Computed values

At the r2SCAN+rVV10 level, CuMnTe<sub>4</sub> [P2/m] shows an on-site magnetic moment m_Mn of 3.91 μB.
According to r2SCAN, CaMg<sub>3</sub>Rh<sub>4</sub> [P4/mmm] has a Rh 4d PDOS per atom integrated over occupied states of 8.9 and a centroid of the occupied Rh 4d PDOS (E<sub>F</sub> = 0) of -1.68 eV.
At the r2SCAN level, MnCo<sub>3</sub>Al<sub>2</sub> [P-3m1] shows a net magnetization of 0.00 Bohr magnetons per atom.
At the r2SCAN+U+rVV10 level, Cs5FeO4 [P21/c] shows an average net Bader charge per Cs atom of 0.77 e, an average net Bader charge per Fe atom of 1.66 e and an average net Bader charge per O atom of -1.38 e.
At the HSE06 level, AgCuCdCl<sub>4</sub> [Imma] shows a calculated bandgap energy of 2.11 eV.
According to r2SCAN, La<sub>8</sub>Si<sub>5</sub>Sb [I-4] has a calculated electronic band gap E<sub>g</sub> with SOC included of 0.00 eV.
According to r2SCAN, Ba3Cu3Si2 [R-3m] has a R(450 nm) of 41 %, a R(550 nm) of 43 %, a R(633 nm) of 43 % and a R(650 nm) of 43 %.
According to r2SCAN, CeZnGa [P63/mmc] has an ω<sub>p</sub> of 1.27 eV, a root mean square (RMS) electron velocity on the Fermi surface of 2.12 ×10⁵ m/s, a ρλ of 81.5 ×10⁻¹⁶ Ω m², a min. plasma freq. of 0.81 eV, an ω<sub>p</sub>,max of 1.44 eV and an electrical resistivity times electron mean free path (ρ·λ) for transport along the best axis of 69.4 ×10⁻¹⁶ Ω m².